Simulation summary

r²SCAN run on monoclinic Ge2WO5 (Cc) finished: density = 5.97 g/cm³, energy above competing phases = 90 meV/atom, cohesive energy = 5.50 eV/atom
r2SCAN+rVV10 run on trigonal ordered NiHf0.5Zr0.5S3 (P-3m1) finished: largest atomic moment = 1.25 μB, magnetisation = 0.00 T, size of the spin polarisation at Fermi level = 0.00 %
PBEsol+DMFT at 600 K with a fixed double counting run on tetragonal PbPd9 (P4/mmm), double counting: fixed, bands: pbesol, kelvin: 600 finished: magnetic ions' share of the states at the poorer edge of the gap by DMFT, taken as 0 if there is no gap or a wide band sets it = 0.00 %
r²SCAN run on orthorhombic Ti2O7S (Cccm) finished: density = 3.06 g/cm³, energy above competing phases = 43 meV/atom, cohesive energy = 5.73 eV/atom
r2SCAN+U run on Mn6CrO7 (P-4m2) finished: formation energy = -1.94 eV per atom
r²SCAN run on cubic Pt3BiO4 (Pm-3n) finished: volume = 13.1 Å³ per atom
r²SCAN run on orthorhombic PdIr2Ge (Pmc2_1) finished: net magnetic moment = 0.00 μB per atom
HSE06 run on tetragonal ZrNpO4 (I4_1/amd) finished: formation energy = -3.57 eV per atom
r²SCAN run on Cs3AuIn6 (Pm-3m) finished: volume = 38.9 Å³ per atom
HSE06+D3 run on triclinic PdTe6O13 (P-1), ISPIN = 1 finished: formation energy = -0.89 eV per atom
r²SCAN run on monoclinic Bi2Ca2O2Se3 (C2/m) finished: density = 6.13 g/cm³, energy above competing phases = 17 meV/atom, cohesive energy = 4.10 eV/atom
r2SCAN+U run on orthorhombic TiHfAuO5 (Cmmm) finished: density = 8.16 g/cm³, energy above competing phases = 67 meV/atom
HSE06+D3 run on tetragonal Al4Fe2Zn3Te12 (I-42m) finished: net magnetic moment = 0.00 μB per atom
r2SCAN+rVV10 run on HgGeBr3 (P-1), no spin finished: formation energy = -0.52 eV per atom
r2SCAN+rVV10 run on hexagonal WNb7Ti2Se16 (P-6m2) finished: bulk modulus = 77 GPa
r2SCAN+rVV10 run on monoclinic Bi2SnPd2 (C2/m) finished: volume = 22.6 Å³ per atom
HSE06 run on orthorhombic CO (Pnma) finished: calculated band gap = 7.32 eV
r²SCAN run on monoclinic Ba2Sb2Te5 (P2_1), (101) surface plane (remark: may be polar) finished: surface energy = 0.34 J/m²
r²SCAN run on tetragonal CuPt4Fe3 (P4/mmm), (113) surface plane finished: work function = 4.66 eV
r2SCAN+D4 run on orthorhombic ordered Ta0.5Nb0.5WS4 (Pmm2) finished: density = 6.54 g/cm³, energy above competing phases = 18 meV/atom, states at Fermi level = 0.36 per eV per atom
r²SCAN run on Sm6Fe2Ga (Immm), (010) surface finished: work function = 2.74 eV
r²SCAN run on orthorhombic AlAu6Si (Pmc2_1) finished: volume = 18.0 Å³ per atom
PBEsol+DMFT at 600 K with a fixed double counting run on rhombohedral FeNbC2 (R-3m), double counting: fixed, bands: pbesol, kelvin: 600 finished: magnetic ions' share of the states at the poorer edge of the gap by DMFT, taken as 0 if there is no gap or a wide band sets it = 0.00 %
r2SCAN+rVV10 run on needle-like HfSrSe3 (Pnma), (010) surface plane finished: surface energy = 0.73 J/m²
r²SCAN run on orthorhombic Gd3O4 (Pnma) finished: net magnetic moment = 0.00 μB per atom
r2SCAN+rVV10 run on PtGa2SiS6 (P21/c) finished: volume = 23.0 Å³ per atom
r²SCAN run on orthorhombic Nb7Ge3 (Pnma) finished: formation energy = -0.46 eV per atom
r²SCAN run on tetragonal HfBa3Se5 (P4/mbm) finished: formation energy = -2.08 eV per atom
r2SCAN+rVV10 run on tetragonal ZrAl2S5 (I-4m2) finished: calculated least direct gap = 0.38 eV
r²SCAN run on monoclinic CrScO2 (P2/c) finished: net magnetic moment = 0.00 μB per atom
r²SCAN run on orthorhombic Cu4BaO5 (Pmma) finished: calculated band gap = 0.50 eV
r²SCAN run on orthorhombic CsSeO2F (Pnma) finished: volume = 20.4 Å³ per atom